* MnNiSb2 [P-3m1]: r²SCAN (remark: not the ground state) elastic constant C12 53.45 GPa, elastic constant C13 59.89 GPa, elastic constant C33 123.3 GPa, elastic constant C44 48.24 GPa, largest spin moment on one atom 4.015 μB, Poisson's ratio (Hill average) 0.291
* ZrTiSe3Te [Cm], pressure: 3 GPa: r²SCAN+rVV10 lattice constant a 13.61 Å, lattice constant b 3.668 Å, lattice constant c 6.368 Å, density 5.930 g/cm³, mean distance to the nearest neighbour 2.605 Å, shortest distance from Se to its first shell of neighbours 2.541 Å
* InSbS [C2/m]: MACE-MPA-0+D3(BJ) (machine-learned potential) (remark: without LO-TO splitting) highest zone-center phonon 275 cm⁻¹
* V4Pd [Fmmm]: GGA-PBEsol (remark: without LO-TO splitting) highest zone-center phonon 270 cm⁻¹
* LaZnGeI [R-3m], +1.2% biaxial strain parallel to (0001): HSE06+D3 calculated smallest direct gap 1.400 eV, energy relative to the unstrained cell 2.516 meV/atom, mean in-plane stress, positive in tension 1.173 GPa
* Mg4S2SeTe [P3m1]: LDA (remark: doubtful: it includes the strain energy of another functional's geometry) formation energy -1.2 eV per atom
* Au7Pt2 [P-31m]: OFR2 density of states within about 0.2 eV of the Fermi level 0.415 states/eV per atom
* Ti5Ir [P4/mmm]: PET-OMAD-S (machine-learned potential) lowest optical phonon at the zone centre (negative if imaginary) 100.2 cm⁻¹